When CrLa2NiO6 (R-3) is calculated with GGA-PBEsol, the lowest ω_opt(Γ) (< 0 if imaginary) is 53.19 cm⁻¹. We ran PET-OMat-S (machine-learned potential) on AlB3N4 (P-4m2) and found that its lowest ω_opt(Γ) (< 0 if imaginary) is 287.7 cm⁻¹. When Ba2CdO6Te (R-3) (+2.4% biaxial strain in the (0001) plane) is calculated with r2SCAN+D3(BJ)-ATM, the lowest ω_opt(Γ) (< 0 if imaginary) is 79.39 cm⁻¹, the one-third of the trace of the high-frequency dielectric tensor is 4.163 and the long-wavelength refractive index n∞ averaged over polarisation directions is 2.041. We ran GGA-PBEsol on MgS5Sn4 (R-3m) (on the lattice of Pb4MgS5) and found that its lowest ω_opt(Γ) (< 0 if imaginary) is -32.47 cm⁻¹. We ran DFT-LDA on CNiRh2Zn (P4/mmm) and found that its lowest ω_opt(Γ) (< 0 if imaginary) is 82.13 cm⁻¹. We ran MACE-MPA-0 (machine-learned potential) on CuO2Sb2Y2Zn (P-4m2) and found that its lowest ω_opt(Γ) (< 0 if imaginary) is 48.89 cm⁻¹. When AgGaHg2Te4 (I-42m) is calculated with PET-OMat-S (machine-learned potential), the lowest ω_opt(Γ) (< 0 if imaginary) is 24.55 cm⁻¹, the isotropic average of the lattice thermal conductivity tensor at room temperature is 0.970 W/(m K), the κL (⊥ c, 300 K) is 1.036 W/(m K), the κph ∥ c at room temperature is 0.837 W/(m K) and the Tr(κL)/3 at room temperature with zero isotopic mass variance is 0.973 W/(m K). When Cu2GeS2Se (Imm2) (+0.5% biaxial strain in the (001) plane) is calculated with MACE-MPA-0 (machine-learned potential), the lowest ω_opt(Γ) (< 0 if imaginary) is 65.74 cm⁻¹. We ran MACE-MPA-0 (machine-learned potential) on hexagonal tungsten silicide (+1% uniaxial strain along [1-100], other dimensions held) and found that its lowest ω_opt(Γ) (< 0 if imaginary) is 117.1 cm⁻¹. When AgCuF6 (P312) (+1.2% shear strain between [11-20] and [1-100]) is calculated with r²SCAN, the lowest ω_opt(Γ) (< 0 if imaginary) is 137.2 cm⁻¹. When BLi2S4Sc (I-4) (on the lattice of Li2AlBS4) is calculated with GGA-PBEsol, the lowest ω_opt(Γ) (< 0 if imaginary) is 92.45 cm⁻¹. We ran r²SCAN on AsLa2Te (R-3m) (-1% biaxial strain in the (11-20) plane) and found that its lowest ω_opt(Γ) (< 0 if imaginary) is 98.33 cm⁻¹.